Within GGA-PBE, Cs3CoI5 [P63] is found to have a magnetic moment of 0.0 μ_B/atom.